Calculated properties

With DFT (PBEsol), we obtain for InGaAs$_2$ in P3m1, no. 156 a ΔH$_f$ of -0.22 eV per atom. Calculations on NbMo$_2$Se$_2$Te$_4$ in P3m1, no. 156 with r2SCAN+rVV10 yield a ΔH$_f$ of -0.52 eV per atom. With hybrid DFT (HSE06), we obtain for MoCu$_3$ in Pmmm, no. 47 a ΔH$_f$ of 0.33 eV per atom. With DFT (r2SCAN), we obtain for ZnNiP in I4/mmm, no. 139 a ΔH$_f$ of -0.35 eV per atom. Calculations on K$_3$HF$_2$ in Immm, no. 71 with DFT-LDA (remark: doubtful: it includes the strain energy of another functional's geometry) yield a ΔH$_f$ of -2.03 eV per atom. With MACE-MPA-0 (machine-learned potential), we obtain for NaK3S2 in P-4m2 a ΔH$_f$ of -1.03 eV per atom. With vdW-DF-cx, we obtain for Rh$_2$CuGa in Fm$\bar{3}$m, no. 225 (remark: doubtful: it includes the strain energy of another functional's geometry) a ΔH$_f$ of -0.35 eV per atom. With optB88-vdW, we obtain for CaAl$_2$Bi$_2$ in R$\bar{3}$m, no. 166 (remark: doubtful: it includes the strain energy of another functional's geometry) a ΔH$_f$ of -0.35 eV per atom. Calculations on InAl$_3$P$_2$As$_2$ in Cmm2, no. 35 with hybrid DFT (HSE06) yield a ΔH$_f$ of -0.58 eV per atom. Calculations on HfRh$_6$Ga in P4/mmm, no. 123 with MS0 (remark: doubtful: it includes the strain energy of another functional's geometry) yield a ΔH$_f$ of -0.57 eV per atom. With r2SCAN+SOC, we obtain for ZnZr$_3$ in P6$_3$/mmc, no. 194 a ΔH$_f$ of -0.10 eV per atom. With rSCAN, we obtain for TaTi$_3$ in I4/mmm, no. 139 a ΔH$_f$ of 0.10 eV per atom. Calculations on Zn$_3$CdS$_2$Se$_2$ in Cm, no. 8 with rev-vdW-DF2 yield a ΔH$_f$ of -0.76 eV per atom. Calculations on Sc6AlSnC2 in Fm-3m with PET-OMAD-S (machine-learned potential) yield a ΔH$_f$ of -0.76 eV per atom. With r2SCAN+D3(BJ)-ATM, we obtain for CsRb3TeSe in I212121 a ΔH$_f$ of -1.24 eV per atom. With DFT (PBEsol), we obtain for Ta3Mo2Rh in P4/mmm a ΔH$_f$ of -0.28 eV per atom. Calculations on CuSn$_4$ in Ccce, no. 68 with DFT (PBEsol) yield a ΔH$_f$ of -0.03 eV per atom. Calculations on Cs$_2$ZrBrCl$_5$ in Cm, no. 8 with PET-OMAD-S (machine-learned potential) yield a ΔH$_f$ of -2.01 eV per atom. With PET-OMat-S (machine-learned potential), we obtain for Sc$_4$GaAlN$_6$ in Amm2, no. 38 a ΔH$_f$ of -1.44 eV per atom. With TM, we obtain for Pb$_3$Sn$_2$SeTe$_4$ in R$\bar{3}$m, no. 166 a ΔH$_f$ of -0.39 eV per atom. With MACE-MPA-0 (machine-learned potential), we obtain for BaAu$_2$ in P6/mmm, no. 191 a ΔH$_f$ of -0.74 eV per atom. With DFT-LDA, we obtain for Cd4S3Se in R3m (remark: doubtful: it includes the strain energy of another functional's geometry) a ΔH$_f$ of -0.64 eV per atom. With BEEF-vdW, we obtain for CuInAl4O8 in F-43m (remark: doubtful: it includes the strain energy of another functional's geometry) a ΔH$_f$ of -2.45 eV per atom. Calculations on Ag2MgZnAs2 in P-4m2 with DFT (PBEsol) yield a ΔH$_f$ of -0.11 eV per atom. With rMS-RPBEl, we obtain for CuPdP in F$\bar{4}$3m, no. 216 a ΔH$_f$ of -0.18 eV per atom. Calculations on TaRh$_2$Ru in P4/mmm, no. 123 with hybrid DFT (HSE06) (remark: doubtful: it includes the strain energy of another functional's geometry) yield a ΔH$_f$ of -0.64 eV per atom. Calculations on KICl2 in P63/mmc with SCAN+rVV10 yield a ΔH$_f$ of -1.35 eV per atom. Calculations on Pb$_2$TiZrO$_6$ in P4mm, no. 99 with WC (remark: doubtful: it includes the strain energy of another functional's geometry) yield a ΔH$_f$ of -2.53 eV per atom. With WC, we obtain for CaLaCd$_2$ in Fm$\bar{3}$m, no. 225 a ΔH$_f$ of -0.38 eV per atom. With mBEEF, we obtain for YNiP in P6$_3$/mmc, no. 194 a ΔH$_f$ of -1.28 eV per atom. With DFT (PBEsol), we obtain for Sr$_2$As$_2$O$_2$Te$_3$ in C2/m, no. 12 a ΔH$_f$ of -1.32 eV per atom. With DFT-LDA, we obtain for InAl$_5$P$_6$ in C222, no. 21 a ΔH$_f$ of -0.54 eV per atom.